First-principles data

formula	symmetry	system	theory	remark	surface energy [J/m²]
In3PSb2	Cm, #8	(010) facet, thickness t = 20.1 Å	MACE-MPA-0 (machine-learned potential)	-	0.41
Al3Cu2HfNiSc2	Amm2, #38	(010) facet, thickness t = 17.9 Å	mBEEF	doubtful: it includes the strain energy of another functional's geometry	1.72
CuLaMg	P-62m, #189	(10-10) facet, thickness t = 6.6 Å	HSE	doubtful: it includes the strain energy of another functional's geometry	1.00
CaO8Ti2W	C2/m, #12	(100) facet, thickness t = 10.5 Å	GGA-PBEsol	-	0.55
MoPt3Cu2	P4/mmm	(101) surface, 10.7 Å film	r2SCAN-L	doubtful: it includes the strain energy of another functional's geometry	1.90
TaMo2Si6	C2/m	(100) surface, 11.8 Å film	vdW-DF3-opt1	doubtful: it includes the strain energy of another functional's geometry	2.65
Al3Cu4Ir3	P2/m, #10	(100) facet, thickness t = 22.5 Å	SOGGA	doubtful: it includes the strain energy of another functional's geometry	2.14
Ca2Zn3In	Cm	(010) surface, 6.8 Å film	optPBE-vdW	doubtful: it includes the strain energy of another functional's geometry	0.89
MgS2	Pa-3	(001) surface, 12.1 Å film	LAK	doubtful: it includes the strain energy of another functional's geometry	0.47
MgPb3SnS5	R3m	(11-20) surface, 6.1 Å film	GGA-PBEsol	-	0.55
C4NbTa2V	R3m, #160	(11-20) facet, thickness t = 7.7 Å	r2SCAN+SOC	doubtful: it includes the strain energy of another functional's geometry	3.33
Ge2Ru2Sr	Fddd, #70	(001) facet, thickness t = 9.7 Å	PET-MAD-S 1.6 (machine-learned potential)	-	2.13
BCoLaN	P4/nmm, #129	(100) facet, thickness t = 12.9 Å	DFT-LDA	doubtful: it includes the strain energy of another functional's geometry	2.11
P4V	C2/c, #15	(001) facet, thickness t = 8.1 Å	MS1	doubtful: it includes the strain energy of another functional's geometry	0.96
Cr5V	Cmmm, #65	(010) facet, thickness t = 12.0 Å	r2SCAN+rVV10	-	3.88
GeS2	Fdd2, #43	(010) facet, thickness t = 20.7 Å	optB88-vdW	doubtful: it includes the strain energy of another functional's geometry	0.35
Bi2Ti	Fddd, #70	(010) facet, thickness t = 10.1 Å	r2SCAN+D3(BJ)-ATM	-	0.93
As6CoPd	C2/m, #12	(100) facet, thickness t = 8.4 Å	r²SCAN	doubtful: it includes the strain energy of another functional's geometry	0.88
Ga4LaNiRu2	R-3m, #166	(10-10) facet, thickness t = 6.0 Å	HSE	doubtful: it includes the strain energy of another functional's geometry	1.68
Au3Bi5Sb	P31m	(10-10) surface, 17.6 Å film	optPBE-vdW	doubtful: it includes the strain energy of another functional's geometry	0.51
RbScTe2	R-3m, #166	(11-20) facet, thickness t = 6.4 Å	r²SCAN	-	0.43
BaBr2H4O2	C2/c, #15	(001) facet, thickness t = 7.6 Å	MACE-MPA-0+D3(BJ) (machine-learned potential)	-	0.34
AlCu4	P2_1/m, #11	(010) facet, thickness t = 8.3 Å	DFT-LDA	doubtful: it includes the strain energy of another functional's geometry	1.84
HfPdSb	Pnma	(010) surface, 4.4 Å film	HSE	doubtful: it includes the strain energy of another functional's geometry	0.98